We ran MACE-MPA-0 (machine-learned potential) on Sc₃Zn₇Ga₂ (C2/m, monoclinic) (remark: without LO-TO splitting) and found that its top zone-centre optical mode is 220 cm-1.
We ran r2SCAN on Ca substituting for Sc (site 1 of 2) in Sc2TiO5 (Cmc21) (1 in 12) and found that its net spin magnetisation per cell is 1 μB and its highest spin moment of any atom is 0.484 μB.
When HfIn₂ (P4/mmm, tetragonal) is calculated with LDA, the N(E) within ~0.4 eV of E_F is 0.712 states/eV per atom.
When Zr₂NbSi₂ (P4/mbm, tetragonal) is calculated with PBEsol, the elastic tensor component C33 is 241.3 GPa, the elastic tensor component C44 is 129.1 GPa, the ν (Hill average) is 0.221, the isotropic aggregate V_P is 6.992 km/s, the polycrystalline transverse sound velocity is 4.184 km/s and the Debye temperature from elastic constants is 532.6 K.
When the Ir_Ru (q = 0) defect in TiRuIrSn (I-4m2, tetragonal) (relative to the pure elements, supercell of 32 atoms) is calculated with AM05 (remark: doubtful: it includes the strain energy of another functional's geometry), the E_form is -0.1 eV.
When As substituting for S (site 4 of 4) in TaW3S8 (Imm2) (1 in 16) is calculated with rev-vdW-DF2 (remark: doubtful: it includes the strain energy of another functional's geometry), the substitutional energy is 2.4 eV.
When Fe substituting for Mn in Mn (Fm-3m) (1 in 27) is calculated with MACE-MPA-0 (machine-learned potential), the substitutional energy is 0.0 eV.
When the Fe_Nb (q = 0) defect in barium iron niobate (Ba₂FeNbO₆) (P4/mmm, tetragonal) (simulation box of 40 atoms) is calculated with r2SCAN (remark: not the ground state), the average nearest-neighbor outward relaxation at the defect site is 0.089 Å and the maximum change in position of a host atom is 0.236 Å.
When a neutral Li vacancy in Rb2LiRhH6 (P-3m1) (60-atom cell) is calculated with r2SCAN, the net spin magnetisation per cell is 1 μB and the highest spin moment of any atom is 0.189 μB.
When Ca₃Mg₅C₁₆ (Fmmm, orthorhombic) is calculated with HSE06, the heat of formation is 0.2 eV atom⁻¹.
When SrAgVTe₃ (P2₁/m, monoclinic) is calculated with PBEsol+DMFT, the long-time d-shell moment in the paramagnet (maximum over sites) is 2.424 μB and the highest instantaneous on-site magnetic moment of the d electrons is 2.773 μB.
We ran PBEsol on the O_F defect (site 2 of 3) in FrY₂F₇ (Cmmm, orthorhombic) (1 out of 21) and found that its net spin magnetisation per cell is 1 μB and its highest spin moment of any atom is 0.863 μB.
When the Ag_Pt defect in PtPd₃Al₃Si (R3, rhombohedral) (1 out of 4) is calculated with HSE06, the N(E) within ~0.4 eV of E_F is 0.215 states/eV per atom.
We ran r2SCAN on Ta2Fe7NiRh2 (Cmm2) (close pair) (remark: doubtful) and found that its E_int of the pair (< 0 for attraction) is 0.028 eV.
When a (100)-oriented Ag₇In₃ surface (C2/m, monoclinic) (film 14.6 angstroms in thickness) is calculated with HSE06, the WF is 4.1 eV.
When ZrSn2S6 (P-31m) is calculated with HSE06+D3, the a-axis lattice constant is 6.349 Å, the lattice constant c is 6.119 Å, the volumetric mass density is 4.050 g/cc, the mean nearest-neighbour distance is 2.559 Å and the average spacing between adjacent layers is 6.119 Å.
We ran PBEsol on NiAgBi₂ (P-3m1, trigonal) (remark: without LO-TO splitting) and found that its top zone-centre optical mode is 177 cm-1.
We ran BEEF-vdW on the Bi_Se defect (site 4 of 5) in Hf₄S₂Se₅Te (Pm, monoclinic) (1 out of 20) and found that its calculated ε(lowest unoccupied) − ε(highest occupied) is 0.000 eV.
We ran HSE06 on the Ge_Sb defect in Na₄Ag₂PSb (Amm2, orthorhombic) (1 out of 4) (remark: doubtful: it includes the strain energy of another functional's geometry) and found that its substitutional energy is 1.9 eV.
When Ti₃Cu₂Al₄ (C2/m, monoclinic) is calculated with r2SCAN+rVV10, the heat of formation is -0.4 eV atom⁻¹.
When the (100) surface of Zr5NO2 (C2/c) (10.1 Å film) is calculated with r2SCAN, the WF is 3.2 eV.
We ran vdW-DF2 on Mg₂Cd₄Zn₂PTe₇ (R3m, rhombohedral) (middle pair) and found that its calculated largest eigenvalue gap in the neighborhood of the Fermi level is 0.833 eV and its calculated ε(lowest unoccupied) − ε(highest occupied) is 0.000 eV.
When the Cr_V defect (site 2 of 2) in Ta₂WV₃C₆ (P-1, triclinic) (1 out of 6) is calculated with LDA (remark: doubtful: it includes the strain energy of another functional's geometry), the substitutional energy is 1.4 eV.
We ran PBEsol on the S_O defect (site 2 of 4) in barium tellurate (BaTeO₄) (P2₁/c, monoclinic) (1 out of 32) (remark: doubtful: the cell isn't fully relaxed) and found that its calculated largest eigenvalue gap in the neighborhood of the Fermi level is 2.283 eV and its calculated ε(lowest unoccupied) − ε(highest occupied) is 2.283 eV.